Computed values

We ran G0W0@ωB97X-D3(BJ)//ωB97X-D3(BJ) on gaseous SiBr(OMe)3 (name: bromotrimethoxysilane) and found that its E<sub>B</sub> of occupied level 7 (numbered from the HOMO, degenerate levels grouped) is 15.4 eV, its E<sub>B</sub> of occupied level 8 (numbered from the HOMO, degenerate levels grouped) is 15.6 eV, its E<sub>B</sub> of occupied level 9 (numbered from the HOMO, degenerate levels grouped) is 16.0 eV, its E<sub>B</sub> of occupied level 10 (numbered from the HOMO, degenerate levels grouped) is 16.2 eV, its E<sub>B</sub> of occupied level 11 (numbered from the HOMO, degenerate levels grouped) is 16.9 eV and its E<sub>B</sub> of occupied level 12 (numbered from the HOMO, degenerate levels grouped) is 18.3 eV.
We ran G0W0@ωB97X-D3(BJ)//ωB97X-D3(BJ) on gaseous Rh(EtCp)(CO)2 (name: dicarbonyl(ethylcyclopentadienyl)rhodium) (remark: not checked against measurements) and found that its E<sub>B</sub> of occupied level 7 (numbered from the HOMO, degenerate levels grouped) is 12.5 eV, its E<sub>B</sub> of occupied level 8 (numbered from the HOMO, degenerate levels grouped) is 12.8 eV, its E<sub>B</sub> of occupied level 9 (numbered from the HOMO, degenerate levels grouped) is 13.4 eV, its E<sub>B</sub> of occupied level 10 (numbered from the HOMO, degenerate levels grouped) is 13.8 eV, its E<sub>B</sub> of occupied level 11 (numbered from the HOMO, degenerate levels grouped) is 14.3 eV and its E<sub>B</sub> of occupied level 12 (numbered from the HOMO, degenerate levels grouped) is 14.8 eV.
We ran G0W0@ωB97X-D3(BJ)//ωB97X-D3(BJ) on gaseous Al(OEt)2 (name: diethoxoaluminium) (remark: not checked against measurements) and found that its E<sub>B</sub> of occupied level 7 (numbered from the HOMO, degenerate levels grouped) is 14.4 eV, its E<sub>B</sub> of occupied level 8 (numbered from the HOMO, degenerate levels grouped) is 14.6 eV, its E<sub>B</sub> of occupied level 9 (numbered from the HOMO, degenerate levels grouped) is 15.8 eV, its E<sub>B</sub> of occupied level 10 (numbered from the HOMO, degenerate levels grouped) is 16.2 eV, its E<sub>B</sub> of occupied level 11 (numbered from the HOMO, degenerate levels grouped) is 16.6 eV and its E<sub>B</sub> of occupied level 12 (numbered from the HOMO, degenerate levels grouped) is 16.7 eV.
We ran G0W0@ωB97X-D3(BJ)//ωB97X-D3(BJ) on gaseous Se(vinyl)Cl (name: chloro(vinyl)selenium) and found that its E<sub>B</sub> of occupied level 7 (numbered from the HOMO, degenerate levels grouped) is 15.3 eV, its E<sub>B</sub> of occupied level 8 (numbered from the HOMO, degenerate levels grouped) is 16.3 eV and its E<sub>B</sub> of occupied level 9 (numbered from the HOMO, degenerate levels grouped) is 19.0 eV.
When gaseous TiMe3 (name: trimethyltitanium) is calculated with G0W0@ωB97X-D3(BJ)//ωB97X-D3(BJ) (remark: not checked against measurements), the E<sub>B</sub> of occupied level 7 (numbered from the HOMO, degenerate levels grouped) is 21.3 eV.
When gaseous Mn(CF3)(CO)5 (name: pentacarbonyl(trifluoromethyl)manganese) is calculated with G0W0@ωB97X-D3(BJ)//ωB97X-D3(BJ) (remark: not checked against measurements), the E<sub>B</sub> of occupied level 7 (numbered from the HOMO, degenerate levels grouped) is 15.4 eV, the E<sub>B</sub> of occupied level 8 (numbered from the HOMO, degenerate levels grouped) is 15.6 eV, the E<sub>B</sub> of occupied level 9 (numbered from the HOMO, degenerate levels grouped) is 15.6 eV, the E<sub>B</sub> of occupied level 10 (numbered from the HOMO, degenerate levels grouped) is 16.5 eV, the E<sub>B</sub> of occupied level 11 (numbered from the HOMO, degenerate levels grouped) is 17.0 eV and the E<sub>B</sub> of occupied level 12 (numbered from the HOMO, degenerate levels grouped) is 17.5 eV.
When gaseous Cu(acac) (name: (acetylacetonato)copper) is calculated with G0W0@ωB97X-D3(BJ)//ωB97X-D3(BJ) (remark: not checked against measurements), the E<sub>B</sub> of occupied level 7 (numbered from the HOMO, degenerate levels grouped) is 11.1 eV, the E<sub>B</sub> of occupied level 8 (numbered from the HOMO, degenerate levels grouped) is 12.5 eV, the E<sub>B</sub> of occupied level 9 (numbered from the HOMO, degenerate levels grouped) is 12.9 eV, the E<sub>B</sub> of occupied level 10 (numbered from the HOMO, degenerate levels grouped) is 13.7 eV, the E<sub>B</sub> of occupied level 11 (numbered from the HOMO, degenerate levels grouped) is 13.7 eV and the E<sub>B</sub> of occupied level 12 (numbered from the HOMO, degenerate levels grouped) is 14.2 eV.
When gaseous ZrCl4(NH3) (name: amminetetrachlorozirconium) is calculated with G0W0@ωB97X-D3(BJ)//ωB97X-D3(BJ) (remark: not checked against measurements), the E<sub>B</sub> of occupied level 7 (numbered from the HOMO, degenerate levels grouped) is 13.0 eV, the E<sub>B</sub> of occupied level 8 (numbered from the HOMO, degenerate levels grouped) is 13.3 eV, the E<sub>B</sub> of occupied level 9 (numbered from the HOMO, degenerate levels grouped) is 14.5 eV, the E<sub>B</sub> of occupied level 10 (numbered from the HOMO, degenerate levels grouped) is 18.6 eV, the E<sub>B</sub> of occupied level 11 (numbered from the HOMO, degenerate levels grouped) is 24.2 eV and the E<sub>B</sub> of occupied level 12 (numbered from the HOMO, degenerate levels grouped) is 24.5 eV.